Relaxed structures from a DFT study of the reaction Si3H8* → SiH3SiHSiH3* + H* on Si-terminated tetragonal MoSi2(112) precovered with 6.5 Br per nm²

They can include metastable forms and reference structures, such as a clean host or a free molecule. Learned potentials proposed many of the starting structures, and made any amorphous part.

A slab (Br8Mo24Si60), relaxed in rev-vdW-DF2 with the first 48 atoms held:
92
Lattice="12.8556 0 0 -3.222 9.6417 0 0 0 27.5" pbc="T T F"
Si 3.178 3.18 6
Si 9.606 3.18 6
Si -0.039 6.394 6
Si 6.389 6.394 6
Si 3.172 9.608 6
Si 9.6 9.608 6
Si 5.609 2.397 6.673
Si 12.036 2.397 6.673
Si 2.392 5.611 6.673
Si 8.82 5.611 6.673
Si -0.825 8.825 6.673
Si 5.603 8.825 6.673
Mo 1.581 1.583 7.321
Mo 8.009 1.583 7.321
Mo 4.793 4.797 7.321
Mo 11.22 4.797 7.321
Mo 1.576 8.011 7.321
Mo 8.004 8.011 7.321
Si 3.982 0.769 7.968
Si 10.41 0.769 7.968
Si 0.765 3.983 7.968
Si 7.193 3.983 7.968
Si 3.977 7.197 7.968
Si 10.404 7.197 7.968
Si 3.196 3.199 8.641
Si 9.624 3.199 8.641
Si -0.02 6.413 8.641
Si 6.407 6.413 8.641
Si 3.191 9.627 8.641
Si 9.619 9.627 8.641
Mo 5.597 2.385 9.289
Mo 12.024 2.385 9.289
Mo 2.38 5.599 9.289
Mo 8.808 5.599 9.289
Mo -0.836 8.813 9.289
Mo 5.591 8.813 9.289
Si 1.57 1.571 9.937
Si 7.997 1.571 9.937
Si 4.781 4.785 9.937
Si 11.209 4.785 9.937
Si 1.564 7.999 9.937
Si 7.992 7.999 9.937
Si 4 0.787 10.609
Si 10.428 0.787 10.609
Si 0.784 4.001 10.609
Si 7.212 4.001 10.609
Si 3.995 7.215 10.609
Si 10.423 7.215 10.609
Mo -0.032 6.394 11.244
Mo 9.599 9.625 11.232
Mo 3.193 3.18 11.268
Mo 9.63 3.174 11.286
Mo 6.401 6.419 11.26
Mo 3.184 9.617 11.271
Si 5.626 2.392 11.858
Si 11.979 2.439 11.881
Si 2.334 5.616 11.873
Si 8.84 5.611 11.869
Si -0.907 8.833 11.853
Si 5.619 8.827 11.861
Si 1.759 1.526 12.564
Si 8.038 8.039 12.6
Si 8.042 1.566 12.722
Si -1.586 4.816 12.73
Si 4.827 4.795 12.698
Si 1.65 7.975 12.658
Mo 7.208 4.012 13.093
Mo 4.083 0.828 13.229
Mo 0.839 4.03 13.237
Mo 4.027 7.225 13.16
Mo 10.412 7.212 13.162
Mo 10.453 0.713 13.257
Si 3.298 3.155 13.83
Si 9.516 3.441 13.839
Si 6.434 6.342 13.827
Si 3.27 9.578 13.843
Si -0.063 1.606 13.966
Si -0.309 8.293 14.091
Si 2.743 5.478 14.31
Si -0.256 6.02 14.417
Si 5.975 2.295 14.462
Si 8.791 5.722 14.532
Si 5.747 8.646 14.485
Si 9.319 8.998 14.54
Br 9.979 2.011 15.628
Br 3.335 0.147 15.825
Br 0.571 2.966 15.81
Br 5.92 2.405 16.725
Br -0.479 6.062 16.707
Br 5.439 8.543 16.732
Br 8.613 5.41 16.771
Br 9.173 9.04 16.805
